{"compound": "Sb4SSe3Te2", "system": "two-dimensional crystal", "method": "PBE0@PBE", "ionization potential [eV]": 5.68}
{"compound": "WSe2", "system": "two-dimensional crystal, on the lattice of WS2", "method": "rev-vdW-DF2", "ionization potential [eV]": 5.07}
{"compound": "InGaSSe", "system": "two-dimensional crystal, +1.5% biaxial strain in its plane", "method": "SCAN", "ionization potential [eV]": 6.33}
{"compound": "Sb4S3Se3", "system": "two-dimensional crystal", "method": "PBE+D3", "remark": "doubtful", "ionization potential [eV]": 5.56}
{"compound": "PtS2", "system": "two-dimensional crystal", "method": "hybrid DFT (HSE06)", "ionization potential [eV]": 7.04}
{"compound": "Cr4S3OBr4", "system": "two-dimensional crystal, +2% biaxial strain in its plane", "method": "DFT (r2SCAN)", "remark": "doubtful", "ionization potential [eV]": 6.44}
{"compound": "GeSe", "system": "sheet", "method": "DFT (LDA)", "ionization potential [eV]": 4.41}
{"compound": "SnGeS2Se2", "system": "two-dimensional crystal", "method": "revPBE", "ionization potential [eV]": 5.80}